First-principles data

CCSD(T)//ωB97X-D3(BJ) gives gaseous ZnCl2(C2H4) (name: dichloro(ethylene)zinc) (remark: not checked against measurements; DFT may falsely share the charge between the ion's pieces) a first adiabatic ionization energy (cation fragmented but still loosely held together) of 10.08 eV.
CCSD(T)//ωB97X-D3(BJ) gives gaseous SiF3O (name: trifluorosiloxy radical) an ionization energy (adiabatic) of 12.63 eV.
ωB97M-V//ωB97X-D3(BJ) predicts that gaseous BHF (name: fluorohydridoboron) has an ionization energy (adiabatic) of 7.82 eV.
r2SCAN-D4//ωB97X-D3(BJ) predicts that gaseous SF4Cl (name: chlorotetrafluorosulfur) has an ionization energy (adiabatic) of 9.53 eV.
ωB97M-V//ωB97X-D3(BJ) predicts that gaseous In(SMe) (name: (methanethiolato)indium) (remark: not checked against measurements) has an ionization energy (adiabatic) of 7.86 eV.
r2SCAN-D4//ωB97X-D3(BJ) gives gaseous WCl5(NEtMe) (name: pentachloro(ethylmethylamido)tungsten) (remark: not checked against measurements; the ion is at best metastable) an ionization energy (adiabatic) of 8.44 eV.
B2GP-PLYP-D3(BJ)//ωB97X-D3(BJ) gives gaseous Ru(CO)3(NMe3) (name: tricarbonyl(trimethylamine)ruthenium) (remark: not checked against measurements) an ionization energy (adiabatic) of 7.00 eV, a vertical EA of 0.36 eV, an adiabatic electron affinity Eea of 0.80 eV and a vertical electron detachment energy of the anion of 1.47 eV.
B2GP-PLYP-D3(BJ)//ωB97X-D3(BJ) gives gaseous Ge(SiCl3)Cl3 (name: trichloro(trichlorosilyl)germane) (remark: not checked against measurements) an ionization energy (adiabatic) of 9.94 eV, a vertical EA of 0.34 eV, an adiabatic electron affinity Eea of 1.77 eV and a vertical electron detachment energy of the anion of 3.61 eV.